First-principles data

zinc blende indium(III) phosphide (F-43m, #216), N_P-V_In pair, charge -2, spin 1/2, about Cs symmetry, nucleus: P with 4 In at 2.56 to 2.58 Å, 4.06 Å from the atom with the most spin, mean of 2 alike
functional: r2SCAN on HSE06 geometries
local spin population from Voronoi analysis: 0.043 electrons

clean Au(100) surface after uptake of 8.9 H atoms/nm², reaction 1/2 H2(g) → H(surface), 1.34 nm² surface cell
functional: RPBE//r2SCAN+rVV10
remark: r2SCAN+rVV10 missed its lab check
average reaction energy from zero to this coverage: 0.27 eV
mean ΔE_rxn from 5.9 nm⁻² up to this coverage: 0.37 eV

combined attack by H3PO4(aq) and H3O⁺(aq) on the SiON model cluster Si(NH2)3-OSiH3 with rupture of the Si–O bond, explicit solvation by 3 extra waters, 1 molar etchant in preassociated form, associative channel, distinct from the lowest channel identified
functional: LC-ωPBE-D3(BJ)/SMD//B3LYP-D4
remark: this method missed its lab check; a structure keeps a stray imaginary mode
ΔG‡(25 °C, largest rise from reactants or any earlier minimum): 78.4 kJ/mol

parallel-stacked bilayer CaI2 sliding from AbC AbC to AbC BcA, stacking order: bottom → top, anions: uppercase
functional: DFT-LDA
remark: not checked against measurements
cell parameter a (kept at the isolated-layer value): 4.349 Å
sliding energy barrier from AbC AbC stacking: 19.99 meV per unit cell
sliding barrier normalized by interface area, out of AbC AbC stacking: 1.220 meV/Å^2
interlayer sliding barrier out of the AbC BcA stacking: 13.37 meV per unit cell
interlayer shear strength τs out of AbC AbC stacking: 242 MPa

Ir(111)-(2×2)-O (0.25 ML O in fcc hollows) with 3.9 F per nm² adsorbed, reaction 1/2 F2(g) → F(surface), 1.02 nm² surface cell
functional: RPBE//r2SCAN+rVV10
remark: r2SCAN+rVV10 missed its lab check
average reaction energy from zero to this coverage: -2.18 eV

wurtzite aluminum nitride (P63mc, #186), Hf_Al-Y_Al pair, ground-state structure at each charge state q
functional: r2SCAN meta-GGA
remark: its two charges lie on unlike sites or axes; not checked against measurements
(0/-1) charge transition level above the VBM: 4.55 eV
pressure dependence of the (0/-1) level above EV, d(ET − EV)/dP: 3 meV/GPa
pressure coefficient of the energy separation from the (0/-1) level up to the CBM: 39 meV/GPa

bare (110) face of In0.5Ga0.5As, Cl atom (bonded to Mo) of intact adsorbed MoO2Cl2, surface coverage 0.69 nm⁻²
functional: PBEsol ΔSCF on r2SCAN+rVV10 geometries
remark: its lab check passed, but had no case like this; the alloy is an ordered stand-in; less sure, as electrons probably drifted into a level that the hole pulls down
EB(Cl 2p3/2) (adsorbate-free surface E_vac = 0, calibrated to one experimental line): 203.48 eV

amorphous Ga-Zn oxide (Ga:Zn = 2:1), O atom (neighbours Ga at 1.90 Å (which has 4 O), Ga at 1.91 Å (4 O), Ga at 1.92 Å (4 O)), defect-free, quenched sample 7, 1 eV broadening, energy scale calibrated to ZnO's measured peak
functional: r2SCAN with half a core hole
remark: not checked against measurements; a learned potential made the glass
O K-edge σ_abs at peak 1 of 2: 1.45 Mb
O K-edge XANES peak height (absolute cross section, 2nd of 2 peaks): 1.30 Mb

(101) surface of α-cristobalite SiO2 with 4.9 Q³ silanols per nm², reaction O-WCl5* + H → O-WCl4* + HCl (ligand's removal by a hydrogen atom; following O-H* + WCl6 → O-WCl5* + HCl; the grafted W is bonded to one O of the surface), 1.63 nm² supercell
functional: r2SCAN+rVV10
remark: not checked against measurements
reaction energy from separated reactants to separated products: -1.95 eV

amorphous Si3N4 with 4.3 NH2 and 4.3 NH per nm², band of the N-H stretch of NH bonded to Hf and Si (one mode per cell) at the reacting site after the step N-H* + HfCl4 → N-HfCl3* + HCl, 1.2 nm² cell
functional: DFT (PBEsol)
remark: not checked against measurements; one small patch, and a learned potential made the glass; the product may have lower forms; rough, from few k-points
IR intensity per cell summed over both in-plane directions: 78 km/mol

clean (0001) surface of Re, reaction TiCl4 → TiCl3* + Cl* (dissociative adsorption), 1.05 nm² surface cell
functional: r2SCAN+rVV10
remark: other bonds change too; the saddle covers only a later part of the step
difference in zero-point energy between the transition state and the adsorbed state: -0.01 eV
zero-point vibrational energy (ZPVE) correction to the TS energy, relative to the separated reactants: 0.00 eV

isolated Mn atom adsorbed at the B-type ledge of Ag(111) (triangular microfacet geometry)
functional: transition-state theory on PBEsol with r2SCAN+rVV10's prefactor
remark: the same calculation in r2SCAN+rVV10 missed its lab check on barriers
hop-over (roll-over) step-descent rate per path at 25 °C: 26000 s⁻¹
hop-over (roll-over) step-descent rate per path at 100 °C: 990000 s⁻¹
hop-over (roll-over) step-descent rate per path at 250 °C: 6.3e+07 s⁻¹
hop-over (roll-over) step-descent rate per path at 400 °C: 6.3e+08 s⁻¹